PBEsol predicts that the (10-10) hexagonal Fr$_{3}$OI surface (P6$_{3}$/mmc, no. 194) (7.0 Å thick layer) has a valence band maximum below the vacuum level of 3.40 eV.

r2SCAN+D3(BJ) gives the (110) surface of Mg2V2O7 (C2/m) (5.0 Å film) a surface formation energy of 0.81 J/m².

mBEEF predicts that the (11-20) trigonal ordered Sc$_{0.5}$Al$_{0.5}$N surface (P3m1, no. 156) (5.0 Å thick layer) (remark: doubtful: it includes the strain energy of another functional's geometry) has a surface formation energy of 1.65 J/m².

vdW-DF3-opt2 gives the (11-20) rhombohedral Ba$_{2}$SrAg surface (R3m, no. 160) (9.0 Å thick layer) (remark: doubtful: it includes the strain energy of another functional's geometry) a surface formation energy of 0.44 J/m².